SCAN predicts that LiIBr2 (space group R-3m, No. 166) (remark: doubtful: it includes the strain energy of another functional's geometry) has a formation energy of -1.04 eV/atom.